Calculated properties

WC predicts that neutral antisite Ga on the Sb sublattice (Ga(Sb)) (site 7 of 7) in Al3Ga4Sb7 (#160) (42-atom supercell, referenced to the pure elements) (remark: doubtful: it includes the strain energy of another functional's geometry) has a defect formation energy of 1.59 eV.
PET-OMat-S+D3(BJ) (machine-learned potential) gives a neutral Te-on-Ga antisite (site 4 of 4) in Ga4TeSeS2 (P3m1) (32-atom cell, from the pure elements) a defect formation energy of 2.98 eV.
PET-OMAD-S (machine-learned potential) predicts that a neutral Mo-site vacancy (V(Mo)) (site 2 of 4) in Mo8ZrHf3 (#160) (36-atom supercell, referenced to the pure elements) has a defect formation energy of 2.78 eV.
GGA-PBE gives a neutral Cu interstitial (Cu(i)) in InAlZnSe4 (#82) (35-atom supercell, referenced to the pure elements) (remark: doubtful) a defect formation energy of 0.91 eV.
GGA-PBE predicts that a neutral vanadium-site vacancy (v(V)) (site 2 of 2) in VN (#194) (nitrogen-rich, 32 atoms/cell) has a defect formation energy of 1.21 eV.
SCAN predicts that a neutral Zn-site vacancy (V(Zn)) in ZnCa2N2 (#139) (25-atom supercell, referenced to the pure elements) (remark: doubtful: it includes the strain energy of another functional's geometry) has a defect formation energy of 3.57 eV.
r²SCAN gives a neutral H-site vacancy (V(H)) in Cu2H (#12) (hydrogen-rich, 36 atoms/cell) a defect formation energy of -0.25 eV.
PET-OMat-S (machine-learned potential) gives a neutral Nb-on-Ti antisite in HfTiNbN3 (Imm2) (30-atom cell, from the pure elements) a defect formation energy of 1.53 eV.